Simulation summary

the aqueous half-reaction [PtCl3(OH)3]²⁻ + 2 H⁺ + 2 e⁻ ⇌ [PtCl3(OH)]²⁻ + 2 H2O
functional: PBE0-D3(BJ)/SMD//B3LYP-D4 with no outer waters
remark: the same calculation in ωB97M-V/SMD missed its lab check; the method's mean absolute error on like measurements is 0.38 V
standard reduction potential vs. SHE: 1.12 V

clean NiAl(110), reacted NF3 (split into N (on Al and Ni) and 3 × F (on Al)), coverage 1.08 per nm²
functional: r2SCAN on r2SCAN+rVV10 geometries
remark: other products may be lower
work function after adsorption: 5.37 eV

Zr [P6_3/mmc], (0001) I1 intrinsic stacking fault, under 2% compressive biaxial strain in the plane
functional: LDA on r2SCAN geometries
remark: not checked against measurements
planar fault energy: 138 mJ/m²

an adlayer of cod on Ir(111), 1.61 nm² cell, cod: 1,5-cyclooctadiene
functional: rev-vdW-DF2
remark: not checked against measurements
integral adsorption energy per adsorbate at 0.6 nm⁻² (negative if bound): -2.13 eV
integral adsorption energy per adsorbate at 1.2 nm⁻² (negative if bound): -2.04 eV
integral adsorption energy per adsorbate at 1.9 nm⁻² (negative if bound): -1.98 eV
integral adsorption energy per adsorbate at 2.5 nm⁻² (negative if bound): -1.82 eV
integral adsorption energy per adsorbate at 3.1 nm⁻² (negative if bound): -1.78 eV

an isolated pair of neutral Ca and La atoms, lowest electronic state found, relative to the separate atoms
functional: scalar-relativistic ωB97M-V
remark: not checked against measurements
pair potential V(r) at r = 1.2 Å: 82.15 eV
pair potential V(r) at r = 1.3 Å: 57.09 eV
pair potential V(r) at r = 1.4 Å: 40.53 eV
pair potential V(r) at r = 1.5 Å: 28.64 eV
pair potential V(r) at r = 1.6 Å: 20.27 eV
pair potential V(r) at r = 1.8 Å: 10.03 eV

Ga2O3 (amorphous), O atom (bonded to 3 Ga; 2.69 Å from the defect) at interstitial H (charge -1; as a hydroxyl; nearest metals Ga at 2.4 Å, Ga at 2.4 Å, Ga at 2.8 Å, Ga at 3.0 Å and Ga at 3.3 Å)
functional: LAK on r2SCAN geometries
remark: such values missed their lab check; a learned potential made the glass; metals trap two of the electrons, and in HSE06 such forms are almost never as stable as charge +1; includes a lasting rearrangement of the glass
nuclear quadrupole coupling constant C_Q of ¹⁷O: 5.43 MHz

beta-Si3N4, substitutional niobium impurity at the silicon site
functional: r²SCAN
remark: this charge state isn't settled
nearest-neighbour Nb–N distance, charge state +1: 1.91 Å
distance of the Nb atom from the lattice site, charge +1: 0.13 Å
nearest-neighbour Nb–N distance, charge state 0: 1.94 Å
distance of the Nb atom from the lattice site, charge 0: 0.25 Å
nearest-neighbour Nb–N distance, charge state -1: 1.98 Å
distance of the Nb atom from the lattice site, charge -1: 0.36 Å

3C-SiC (F-43m) at a substitutional P doping level of 7.6×10²⁰/cm³ (1.56% of Si sites), periodic array of neutral dopants, at the undoped r2SCAN lattice, no spin-orbit coupling
functional: TASK on r2SCAN geometries
remark: the same calculation in HSE06 missed its lab check
optical effective mass of the undoped host in the rigid-band approximation at the same electron concentration: 0.322 m0
unscreened plasma energy of the undoped host in the rigid-band approximation at the same electron concentration: 1.80 eV

the gas-phase reaction RuBr3 + NH3 → RuBr2(NH2) + HBr
functional: PBE0-D3(BJ)
remark: not checked against measurements; the saddle lies below the separated products; the products need a change of spin; the barrier from the reactants' complex may be much higher
enthalpy of activation, ΔH‡, at T = 298 K for a single step, with separated reactants as the zero of enthalpy: 53.4 kJ mol⁻¹
entropy of the transition state relative to the separated reactants at 298 K and 1 bar, single step: -135 J/(mol K)

Ge [Fd-3m], glide on (111) with slip vector 1/6[11-2], in the glide set
functional: LDA on r2SCAN geometries
remark: not checked against measurements
unstable stacking-fault energy, relaxed only along the normal: 1538 mJ/m²
generalized stacking fault energy (GSFE) at the end of the slip path, relaxed only normal to the fault plane: 72.6 mJ/m²

TaN [P-6m2], WC-type structure, in shear on (11-22) along [11-2-3], other stresses relaxed
functional: r²SCAN
elastic strain energy per atom at a shear strain of 21%: 392.7 meV atom⁻¹
elastic strain energy per atom at a shear strain of 24.5%: 514.6 meV atom⁻¹
elastic strain energy per atom at a shear strain of 28%: 641.3 meV atom⁻¹

bare Ru(0001), reaction Ru(tmm)(CO)3 → Ru(tmm)(CO)2* + CO* (Ru(tmm)(CO)3 = tricarbonyl(trimethylenemethane)ruthenium) at a full inhibitor layer of acetic acid (bound by AcOH → C2H3O2* + ½ H2; 7.6 per nm²), 1.57 nm² cell, gas at 10 Pa
functional: transition-state theory on optB88-vdW//r2SCAN+rVV10
remark: not checked against measurements; a surface atom is drawn up, over an unknown barrier; from a constrained structure, not a true saddle; its electronic state is in doubt; other bonds change too; with estimated vibrations
log10 of the forward rate constant from the adsorbed state (s⁻¹) at 250 °C: -43.3